Computed values

compound  symmetry  case  functional  result  measured
VTi2HfO8  Cmmm, orthorhombic  (010)-plane biaxial strain: -1.6%  DFT-LDA  cell length a 6.380 Å; lattice constant b 6.540 Å; c 5.836 Å; ρ_calc 6.180 g/cm^3; average nearest-neighbor distance 1.908 Å; shortest V–X distance (X in the first shell) 1.857 Å  -
SnHfO4  P21/c, monoclinic  uniaxial strain ε = +1% along [001]  GGA-PBEsol  cell length a 5.794 Å; lattice constant b 4.759 Å; c 5.819 Å; ρ_calc 8.100 g/cm^3; average nearest-neighbor distance 2.068 Å; shortest Hf–X distance (X in the first shell) 2.077 Å  -
Co2ZrSi6  P-3m1  +1% biaxial strain in the (11-20) plane  GGA-PBE  cell length a 3.709 Å; c 11.36 Å; ρ_calc 4.678 g/cm^3; average nearest-neighbor distance 2.353 Å; shortest Zr–X distance (X in the first shell) 2.765 Å; longest Zr–X distance (X = first-shell neighbor) 3.064 Å  -
T1-phase sodium niobate  -  -  GGA-PBEsol  cell length a 7.721 Å; lattice constant b 7.806 Å; c 7.812 Å; ρ_calc 4.624 g/cm^3; average nearest-neighbor distance 2.074 Å; shortest Na–X distance (X in the first shell) 2.383 Å  NaNbO3 (orthorhombic, Pbcm): density = 4.55 g/cm³
CdZn3F8  C2/m  -  GGA-PBEsol  cell length a 9.518 Å; lattice constant b 6.475 Å; c 4.861 Å; ρ_calc 5.105 g/cm^3; average nearest-neighbor distance 2.042 Å; β (conventional cell) 90.59 °  -
CrSb2  Fdd2  +1.5% biaxial strain in the (010) plane  GGA-PBE  cell length a 12.23 Å; lattice constant b 13.72 Å; c 6.743 Å; ρ_calc 6.937 g/cm^3; average nearest-neighbor distance 2.721 Å; shortest Sb–X distance (X in the first shell) 2.721 Å  unstrained CrSb2 (loellingite, Pnnm): density = 7.25 g/cm³ (80 K)
W6CdPbSe6  P-6  -  GGA-PBE  cell length a 9.018 Å; c 4.523 Å; ρ_calc 9.886 g/cm^3; average nearest-neighbor distance 2.758 Å  -
PZT 50/50 (Pb2ZrTiO6)  P4mm, tetragonal  -  GGA-PBE  cell length a 5.666 Å; ρ_calc 7.582 g/cm^3; average nearest-neighbor distance 2.045 Å  -
ScInO3  P63/mmc, hexagonal  (0001)-plane biaxial strain: -0.75%  GGA-PBEsol  cell length a 3.397 Å; c 12.57 Å; ρ_calc 5.492 g/cm^3; average nearest-neighbor distance 2.072 Å; shortest Sc–X distance (X in the first shell) 1.961 Å; longest Sc–X distance (X = first-shell neighbor) 2.109 Å  -
Mo5W3N8  Cm, monoclinic  -  GGA-PBE  cell length a 9.948 Å; lattice constant b 5.747 Å; c 5.707 Å; ρ_calc 11.64 g/cm^3; average nearest-neighbor distance 2.165 Å; β (conventional cell) 90.08 °  -
Zn3MgO4  P3m1, trigonal  uniaxial strain ε = +2% along [0001]  GGA-PBEsol  cell length a 3.231 Å; c 10.57 Å; ρ_calc 4.942 g/cm^3; average nearest-neighbor distance 1.977 Å; shortest O–X distance (X in the first shell) 1.964 Å; longest O–X distance (X = first-shell neighbor) 1.993 Å  -
VSc4N5  R-3m, rhombohedral  -  GGA-PBEsol  cell length a 3.097 Å; c 37.94 Å; ρ_calc 4.754 g/cm^3; average nearest-neighbor distance 2.178 Å; shortest Sc–X distance (X in the first shell) 2.206 Å; longest Sc–X distance (X = first-shell neighbor) 2.217 Å  -
V2HfC2Si  P3m1, trigonal  (0001)-plane biaxial strain: -3.6%  GGA-PBE  cell length a 2.988 Å; c 9.092 Å; ρ_calc 7.851 g/cm^3; average nearest-neighbor distance 2.168 Å; shortest C–X distance (X in the first shell) 1.996 Å; longest C–X distance (X = first-shell neighbor) 2.199 Å  -
4H-silicon carbide  -  (0001)-plane biaxial strain: +0.5%  GGA-PBE  cell length a 3.109 Å; c 10.12 Å; ρ_calc 3.143 g/cm^3; average nearest-neighbor distance 1.901 Å; shortest Si–X distance (X in the first shell) 1.900 Å; longest Si–X distance (X = first-shell neighbor) 1.906 Å  unstrained SiC (4-layer polytype, P63mc): density = 3.21 g/cm³ (ceramic, sintered, mixed 4H/6H, powder with 0.6 wt% O); unstrained SiC (4H, P63mc): a = 3.079, c = 10.073 Å
ZnSnO2  Pm, monoclinic  pressure: 1.5 GPa  rev-vdW-DF2  cell length a 4.380 Å; lattice constant b 3.303 Å; c 5.191 Å; ρ_calc 5.223 g/cm^3; average nearest-neighbor distance 1.958 Å; shortest O–X distance (X in the first shell) 1.910 Å  -
Sn2PbO3  P4/nmm, tetragonal  uniaxial strain ε = +1.5% along [001]  rev-vdW-DF2  cell length a 3.894 Å; c 15.09 Å; ρ_calc 7.150 g/cm^3; average nearest-neighbor distance 2.267 Å; shortest O–X distance (X in the first shell) 2.256 Å; longest O–X distance (X = first-shell neighbor) 2.314 Å  -